PbIrRuO6 (P312) (at 8 GPa) was studied in hybrid DFT (HSE06) (remark: doubtful), where its magnetic moment per atom equals 0.11 μB per atom.
Within evGW0@PBEsol, Cd2ZnMgTe4 (Cm) (+3% equibiaxial strain in (010)) is found to have a calculated lowest direct band-gap energy E_dir of 1.611 eV.
Ti4Ir3RhSb4 (P-43m) was studied in DFT (r2SCAN), where its crystallographic density D_x equals 9.780 g cm⁻³, its average nearest-neighbour interatomic distance equals 2.645 Å, its a equals 6.132 Å, its average distance from Rh to its 8 nearest neighbors equals 2.650 Å and its average distance from Ir to its 8 nearest neighbors equals 2.657 Å.
Within GW (G0W0@r2SCAN), Mg2Na2PSb (P4mm) is found to have a calculated lowest direct band-gap energy E_dir of 1.893 eV.
Within DFT (PBEsol), dizirconium carbide (P-3m1) is found to have a bulk resistivity × MFP, c direction of 32.35 10⁻¹⁶ Ω m².
Within WC, PtPd2Te3Se3 (R3) is found to have a ΔE_f of -0.37 eV/atom.
wurtzite aluminum antimonide was studied in DFT (LDA), where its calculated lowest direct band-gap energy E_dir equals 1.012 eV. When AlSb (F-43m) is measured, the smallest direct gap is 2.22 eV (300 K, optical).
Within DFT (LDA), AsSe2S3F (P1) is found to have a directional harmonic mean hole mass ⟨1/m_h*⟩⁻¹ of 0.647 m_0.